1. orthorhombic InCa5Si2 (#69): r2SCAN density of states N(E) averaged over approximately E_F ± 0.4 eV 0.563 states/eV per atom
2. monoclinic W3NbS3Se5 (#6), As-on-S substitution (site 2 of 3), on 1 of 6 sublattice sites: HSE06 density of states N(E) averaged over approximately E_F ± 0.4 eV 0.283 states/eV per atom
3. L12 Pd3Ti, Sn-on-Ti substitution, on 1 of 8 sublattice sites: PBEsol (remark: doubtful: the average over energy may be far from the value at the Fermi level itself, and can even change the other way) density of states N(E) averaged over approximately E_F ± 0.4 eV 0.599 states/eV per atom
4. Ag4Cu2Al7In (Pm), close pair: r2SCAN density of states N(E) averaged over approximately E_F ± 0.4 eV 0.321 states/eV per atom, energy change ΔE on forming the pair from isolated defects -0.074 eV
5. tetragonal Pd9MnSc2 (#123): r2SCAN+rVV10 density of states N(E) averaged over approximately E_F ± 0.4 eV 0.706 states/eV per atom, spin polarization near E_F -2.17 %, maximum spin magnetic moment on a single atom 4.271 μB
6. cubic Al5ZnS8 (#216), P-on-S substitution (next to 3 Al and 1 Zn), on 1 of 32 sublattice sites: HSE06 density of states N(E) averaged over approximately E_F ± 0.4 eV 0.135 states/eV per atom
7. rhombohedral MoBaO3 (#166), Ce-on-Ba substitution, on 1 of 7 sublattice sites: PBEsol+SOC density of states N(E) averaged over approximately E_F ± 0.4 eV 0.715 states/eV per atom
8. AuBe5-type Pt5U: BEEF-vdW density of states N(E) averaged over approximately E_F ± 0.4 eV 1.367 states/eV per atom, spin polarization near E_F 61.77 %, maximum spin magnetic moment on a single atom 1.084 μB
9. cubic Pd2GdCd (#225): HLE17 density of states N(E) averaged over approximately E_F ± 0.4 eV 1.466 states/eV per atom, spin polarization near E_F -66.98 %, maximum spin magnetic moment on a single atom 6.516 μB
10. cubic Ru6Hf2B (#225), Cl-on-B substitution, on 1 of 4 sublattice sites: vdW-DF2 density of states N(E) averaged over approximately E_F ± 0.4 eV 1.072 states/eV per atom
11. hexagonal Ni5Sc (#191): PBEsol density of states N(E) averaged over approximately E_F ± 0.4 eV 1.163 states/eV per atom, spin polarization near E_F -21.22 %, maximum spin magnetic moment on a single atom 0.310 μB
12. tetragonal RuMo8 (#139), neutral Ru-on-Mo antisite defect (next to 8 Mo), supercell of 27 atoms: PBEsol density of states N(E) averaged over approximately E_F ± 0.4 eV 0.921 states/eV per atom
13. tetragonal Ru3TaSi2 (#123), neutral C interstitial, supercell of 24 atoms: HSE06 density of states N(E) averaged over approximately E_F ± 0.4 eV 0.248 states/eV per atom
14. rhombohedral Cu4Co3 (#166), Ni-on-Cu substitution (next to 6 Co and 6 Cu), doped with 6.25% nickel: r2SCAN+rVV10 density of states N(E) averaged over approximately E_F ± 0.4 eV 0.620 states/eV per atom, spin polarization near E_F -52.08 %, net spin magnetisation per cell 21.91 μB, maximum spin magnetic moment on a single atom 1.925 μB
15. orthorhombic Al4CuNi3 (#47): rev-vdW-DF2 density of states N(E) averaged over approximately E_F ± 0.4 eV 0.332 states/eV per atom
16. hexagonal SnYMg14 (#187), neutral Mg-site vacancy (next to 10 Mg and 2 Sn), supercell of 32 atoms: TPSS density of states N(E) averaged over approximately E_F ± 0.4 eV 0.528 states/eV per atom
17. MgCu2O3 (Pmmn), N substituting for O (5-fold site), 16.7% N: PBEsol density of states N(E) averaged over approximately E_F ± 0.4 eV 0.356 states/eV per atom
18. tetragonal Zn4Au3Ba2Ge (#115), Ag-on-Au substitution (5-fold site), doped with 16.7% silver: r2SCAN density of states N(E) averaged over approximately E_F ± 0.4 eV 0.430 states/eV per atom
19. WFe4Al (F-43m), neutral Al-on-W antisite, 24-atom cell: r2SCAN density of states N(E) averaged over approximately E_F ± 0.4 eV 0.631 states/eV per atom, spin polarization near E_F 7.93 %, net spin magnetisation per cell 32.75 μB, maximum spin magnetic moment on a single atom 2.307 μB
20. tetragonal Ru2WTa3 (#123): r2SCAN density of states N(E) averaged over approximately E_F ± 0.4 eV 0.704 states/eV per atom
21. rhombohedral La5Ca3Se8 (#166), neutral Se-site vacancy (next to 3 Ca and 3 La), supercell of 32 atoms: PBEsol density of states N(E) averaged over approximately E_F ± 0.4 eV 0.501 states/eV per atom
22. Hf6CoP2 (P31m), Zr substituting for Hf (11-fold site), 1 in 36: r2SCAN density of states N(E) averaged over approximately E_F ± 0.4 eV 0.660 states/eV per atom
23. trigonal Al3InN3P (#156), S-on-P substitution, on 1 of 4 sublattice sites: r2SCAN density of states N(E) averaged over approximately E_F ± 0.4 eV 0.062 states/eV per atom
24. monoclinic Sn2GaIn6 (#12), neutral Ga-on-In antisite defect (next to 9 In and 2 Sn), supercell of 27 atoms: PBEsol density of states N(E) averaged over approximately E_F ± 0.4 eV 0.462 states/eV per atom